The (10-10) surface of Ti3Rh4Au in R-3m (5.0 Å film) was studied in HISS (remark: doubtful: it includes the strain energy of another functional's geometry), where its surface energy equals 2.13 J/m².
Within PET-OMat-S (machine-learned potential), Ru5Nb in Cmmm is found to have a bulk modulus of 257 GPa.
W substituting for Zr (site 2 of 2) in Hf4Zr3N8 in C2/m (1 in 6) was studied in r2SCAN, where its substitution energy equals 4.05 eV.
Within PBEsol, AlCs2HF4 in P4/mmm is found to have a bulk modulus of 25 GPa.
Br substituting for Se in Ni5InSe in P4/mmm (1 in 4) was studied in r2SCAN, where its density of states within about 0.4 eV of the Fermi level equals 0.657 states/eV per atom.
The (11-20) surface plane of ordered HfSb0.25As0.5P0.25 in P-6m2 (film 3.8 angstroms in thickness) was studied in PBEsol, where its surface energy equals 1.18 J/m².
A zinc-on-nickel substitution (Zn_Ni) (next to 2 Co, 2 Mn, 6 Ni and 2 Pd) in Ni3Pd3CoMn in P4mm (1 in every 12 substituted) was studied in r2SCAN, where its lattice constant a equals 3.748 Å, its lattice constant c equals 7.339 Å, its mean distance from the doped site to its 12 nearest neighbours equals 2.602 Å and its change in volume per atom equals 0.670 %.
The (100) surface plane of Ni2CoMoSi5 in I-4m2 (film 5.6 angstroms in thickness) was studied in vdW-DF2 (remark: doubtful: it includes the strain energy of another functional's geometry), where its surface energy equals 1.19 J/m².